First-principles data

compound; space group; system; method; remark; result
monoclinic HfO2; -; H at an interstitial site (H_i), μ_tot(q = 0) = 1 μB, μ_tot(q = -1) = 0 μB; HISS; "one charge is never the lowest (negative U); one vibration describes it poorly; such barriers missed their lab check, and real ones can be far lower"; "E_b,n (classical, CC diagram, q = 0 before capture) 0.26 eV; electron capture barrier from Marcus theory (initial charge state 0) 0.21 eV"
Si; -; As at an interstitial site (As_i), μ_tot(q = +3) = 0 μB, μ_tot(q = +2) = 1 μB; DD-r2SCAN; "the same atoms are lower as another defect; it has rearranged away from the named sites; one charge is never the lowest (negative U); the carrier changes its orbital on the way; one vibration describes it poorly; such barriers missed their lab check, and real ones can be far lower"; ΔE_b for hole capture, q = +2 (classical, from potential energy curves along the configuration coordinate) 0.12 eV
beta-Si3N4; P63/m; Ge on Si's site, net spin 1 μB at charge -1 and 0 μB at charge -2; HSE06 hybrid DFT; "one charge is never the lowest (negative U); it has rearranged away from the named sites; one vibration describes it poorly; such barriers missed their lab check, and real ones can be far lower"; "E_b,n (classical, CC diagram, q = -1 before capture) 0.65 eV; electron capture barrier from Marcus theory (initial charge state -1) 0.01 eV"
4H-SiC; P63mc; interstitial H, net spin 0 μB at charge +1 and 1 μB at charge 0; DD-r2SCAN; "one charge is never the lowest (negative U); one vibration describes it poorly; such barriers missed their lab check, and real ones can be far lower"; ΔE_b for hole capture, q = 0 (classical, from potential energy curves along the configuration coordinate) 0.03 eV
GaN; -; Ga on the N site (GaN), μ_tot(q = -1) = 1 μB, μ_tot(q = -2) = 0 μB; DD-r2SCAN; "the carrier changes its orbital on the way; such barriers missed their lab check, and real ones can be far lower"; "E_b,n (classical, CC diagram, q = -1 before capture) 0.03 eV; electron capture barrier from Marcus theory (initial charge state -1) 0.03 eV"
alpha-quartz SiO2; -; K at an interstitial site (K_i), μ_tot(q = +1) = 0 μB, μ_tot(q = 0) = 1 μB; r2SCAN meta-GGA; "one charge is never the lowest (negative U); one vibration describes it poorly; from an extrapolated curve; such barriers missed their lab check, and real ones can be far lower"; "E_b,n (classical, CC diagram, q = +1 before capture) 0.91 eV; electron capture barrier from Marcus theory (initial charge state +1) 0.80 eV; Marcus barrier height for hole trapping at the defect with charge 0 0.72 eV"